Computed values

Q: What does PBEsol ΔSCF on r²SCAN geometries give for Ca on Zr's site next to Ti on Zr's site in monoclinic ZrO2 [P21/c] (charge -2, atom: Ca with 7 O at 2.22 to 2.43 Å, part of the defect) (remark: such values missed their lab check, which had only other elements)?
A: The Ca 2p BE shift referenced to the calcium-on-zirconium defect with charge -2 is 0.25 eV.